According to r2SCAN+rVV10//rev-vdW-DF2, the (CH$_3$)$_3$CN* + O* → CH$_3$C(CH$_2$)(CH$_3$)N* + OH* step on the (321) surface of Mo (remark: the same calculation in rev-vdW-DF2 missed its lab check) has an E$_a$ relative to separately adsorbed reactants of 1.40 eV.